compound & space group & case & method & result \\
\hline
GaAs & F-43m & in shear on (110) along [1-10], other stresses relaxed & r²SCAN & volumetric strain at a shear strain of 21% -0.9 %; volumetric strain at a shear strain of 24.5% -1.2 %; volumetric strain at a shear strain of 28% -1.8 %; volumetric strain at a shear strain of 31.5% -2.5 %; volumetric strain at a shear strain of 35% -3.3 %; volumetric strain at a shear strain of 38.5% -4.2 % \\
protolytic elimination of C2H6 from Al(C2H5)3 + N2H4 to form Al(NH2NH)(C2H5)2 in the gas phase & - & - & ωB97X-D3(BJ) & reaction entropy change ΔS at 298 K and a pressure of 1 bar -20.4 J/(mol K); zero-point energy correction to the reaction enthalpy 2.5 kJ mol⁻¹ \\